ZnTiF6 in R-3 was studied in r2SCAN+rVV10, where its formation enthalpy equals -3.3 eV atom⁻¹.
Within r2SCAN+rVV10, tetragonal Rb<sub>2</sub>Yb<sub>5</sub>Si<sub>12</sub> in No. 115 is found to have a formation enthalpy of -0.5 eV atom⁻¹.
Within r2SCAN meta-GGA, rhombohedral GaAlO<sub>3</sub> in No. 148 is found to have a formation enthalpy of -2.7 eV atom⁻¹.
Within r2SCAN meta-GGA, triclinic LiAu(IO<sub>3</sub>)<sub>4</sub> in No. 2 is found to have a formation enthalpy of -0.4 eV atom⁻¹.
monoclinic BaAcAg<sub>2</sub> in No. 11 was studied in r2SCAN meta-GGA, where its formation enthalpy equals -0.2 eV atom⁻¹.
Within r2SCAN meta-GGA, tetragonal Dy<sub>2</sub>MoSiO<sub>8</sub> in No. 119 is found to have a formation enthalpy of -3.2 eV atom⁻¹.
Within r2SCAN meta-GGA, orthorhombic LuInS<sub>3</sub> in No. 36 is found to have a formation enthalpy of -1.5 eV atom⁻¹.
trigonal HfSn<sub>2</sub>S<sub>6</sub> in No. 162 was studied in r2SCAN+rVV10, where its formation enthalpy equals -0.9 eV atom⁻¹.